{"formula": "wurtzite GaN", "sg": "P63mc", "case": "O on N's site next to interstitial F, charge +1, spin 1/2, about C1 symmetry, nucleus: Ga with 4 N at 1.94 to 1.95 Å, 1.95 Å from the atom with the most spin", "xc": "r2SCAN on HSE06 geometries", "remark": "this charge is never the stable one; the isotropic part lacks core polarization; in a test radical the isotropic part was over 25% off the all-electron value", "⁶⁹Ga isotropic hyperfine coupling [MHz]": -76.6, "dipolar hyperfine coupling T(⁶⁹Ga) (A∥ = A_iso + 2T) [MHz]": -2.32}